Computed values

[r²SCAN+rVV10] Ag2AsPSe4 in P1, (1-10) surface, ending in Ag over Se, from the bulk band edges: valence band maximum below the vacuum level = 5.68 eV
[r²SCAN] (112)-oriented tetragonal AsBaFMn surface in P4/nmm, outermost layer BaAs, subsurface Mn₂F₂: surface relaxation Δz of the outer Ba atoms (relative to the slab center, outward positive) = -0.15 angstrom, surface relaxation Δz of the outer As atoms (relative to the slab center, outward positive) = -0.11 angstrom
[r²SCAN with HSE06 band edges] orthorhombic CaGe₂O₅, O self-interstitial (Oᵢ) (remark: further charges may be stable): number of unpaired electrons in the +1 charge state = 1, number of unpaired electrons in the 0 charge state = 0.00, number of unpaired electrons in the -1 charge state = 1, number of unpaired electrons in the -2 charge state = 0.00
[r²SCAN with HSE06 band edges] rhombohedral AuFO in R3̄, N dopant on an O site (N_O), in equilibrium with the phases into which the crystal would decompose: formation energy with the Fermi level at midgap = 3.18 eV
[r²SCAN+rVV10 with HSE06 band edges] AgInGeTe4 in I-4, Pr on Ag's site (remark: further charges may be stable; 4f levels left out): (2+/+) CTL above the VBM = 0.74 eV, (2+/+) CTL below the CBM = 0.60 eV
[HSE] PbSb2O6-type CaSb2O6 in P-31m, Li on Ca's site: (+/0) CTL above the VBM = 0.35 eV, (+/0) CTL below the CBM = 4.43 eV, (0/−) CTL above the VBM = 0.90 eV, (0/−) CTL below the CBM = 3.88 eV
[HSE] cuprite copper(I) oxide, interstitial Zn (Znᵢ) diffusion, neutral charge state: three-dimensional migration energy = 0.76 eV
[r²SCAN with HSE06 band edges] tetragonal As₄BeSi₂Zn in I4̄, antisite Si on the Be sublattice (Si_Be) (remark: further charges may be stable): emission linewidth at 300 K for hole capture by the +1 charge state = 0.29 eV
[r²SCAN+rVV10 with HSE06 band edges] rhombohedral InBr₃ (indium(III) bromide) in R3̄, Mg dopant on an In site (Mg_In) (remark: further charges may be stable): (0/−) CTL above the VBM = 1.43 eV, (0/−) CTL below the CBM = 2.38 eV
[HSE] (011̄2)-oriented rhombohedral AlCr₃Mn₂Se₈ surface in R3̄m, outermost layer a half layer of Mn, subsurface 2 Se and 2 Cr, from the bulk band edges: CBM depth below vacuum = 4.89 eV
[HSE] ScVₓP₁₋ₓO₄ (x = 0.75) in I4₁/amd, randomly substituted solid solution: theoretical band gap with SOC = 4.35 eV, theoretical band-gap bowing = 2.79 eV
[HSE] diamond cubic silicon in Fd3̄m, Sn substitutional next to a Se substitutional (Sn_Si–Se_Si): complex binding energy (energy released on pairing) for Fermi level at the valence band maximum = 0.34 eV, complex binding energy (energy released on pairing) for Fermi level in the middle of the gap = 0.31 eV, complex binding energy (energy released on pairing) for Fermi level at the conduction band minimum = 0.23 eV, complex binding energy (energy released on pairing) for neutral defects = 0.23 eV
[r²SCAN] hexagonal tricobalt nitride, neutral N vacancy (V_N), N-rich: formation enthalpy = -0.22 eV
[r²SCAN with HSE06 band edges] rhombohedral Li₄P₂Sr in R3̄m, C dopant on a P site (C_P): number of unpaired electrons in the +1 charge state = 2, number of unpaired electrons in the 0 charge state = 1, number of unpaired electrons in the -1 charge state = 0.00
[r²SCAN+rVV10 with HSE06 band edges] monoclinic LaSb₃Te₆ in P2₁/m, H at an interstitial site (Hᵢ), in the growth that favours it most: formation energy E_f of the defect with charge +1 for a Fermi level at the top of the valence band = 1.24 eV, formation energy E_f of the defect with charge -1 for a Fermi level at the top of the valence band = 2.03 eV
[r²SCAN] hexagonal Al₃C₅Hf₃ in P6₃/mmc, Mo at infinite dilution (remark: it replaces Hf): heat of solution ΔH_sol at the solubility limit = 0.56 eV, change in volume on solute incorporation = -4.5 Å³ per solute atom
[HSE] orthorhombic Si₂ON₂ (disilicon dinitride oxide) in Cmc2₁, Si self-interstitial (Siᵢ): (0/−) CTL above the VBM = 4.79 eV, (0/−) CTL below the CBM = 1.80 eV, (−/2−) CTL above the VBM = 4.88 eV, (−/2−) CTL below the CBM = 1.71 eV
[r²SCAN] (112̄0)-oriented hexagonal GeRuSc surface in P6̄2m, outermost layer 2 Sc, subsurface Ru: work function Φ = 3.69 eV
[r²SCAN+rVV10] (010)-oriented monoclinic Mg₃SeTe₂ surface in Cc, outermost layer Mg, subsurface Te, from the bulk band edges: CBM depth below vacuum = 3.26 eV
[r²SCAN+rVV10] rhombohedral ordered Hg₀.₂Cd₀.₈Se in R3m, neutral Cd vacancy (V_Cd), site 3a at 0 0 0.4, Cd-rich: energy of formation with atoms fixed at their unrelaxed positions = 3.82 eV, Δμ_tot = 0.0 μ_B
[r²SCAN] (111)-oriented orthorhombic CaO₄Ru surface in Pbcn, outermost layer a half layer of O, subsurface O, a half layer of O and 2 O, from the bulk band edges: valence band maximum below the vacuum level = 6.26 eV
[r²SCAN+rVV10] HgZnSe2 in Pna21, (100) surface, ending in HgZnSe2 over HgZnSe2: surface energy per unit area = 0.38 J/m^2
[r²SCAN] (100)-oriented tetragonal Ca₇Ni₄Sn₁₃ surface in P4/m, outermost layer a half layer of Ca, subsurface Ca and Sn and, on the other side, outermost layer a half layer of Ca, subsurface Sn: average surface energy of the two slab faces = 0.81 J/m^2, mean direction-averaged surface stress (tensile positive) = 0.7 N/m
[r²SCAN with HSE06 band edges] LaCuOS in P4/nmm, F on S's site: full width at half maximum of the emission band at 300 K for electron capture at charge 0 = 0.55 eV